DFT results

| Formula | Symmetry | Functional | Result |
|---|---|---|---|
| NiPdGe (nickel palladium germanide) | P4/nmm | derived from the RPA on a second structure type (on r2SCAN's orbitals) | magnitude of the RPA total-energy difference relative to the half-Heusler phase 239 meV atom⁻¹ |
| Li2MgH4 (lithium magnesium hydride) | P4122 | HSE | calculated energy band gap 4.64 eV |